{"formula": "polar orthorhombic (Pca21) Hf0.5Zr0.5O2 with Ba on 6.25% of the cation sites and Ta on 12.5% of the cation sites", "case": "stress-free, one quasi-random Hf13Zr13Ta4Ba2O64 cell", "xc": "r2SCAN+rVV10", "mean Hf charge state from Bader partitioning, positive for electron loss [e]": 2.73}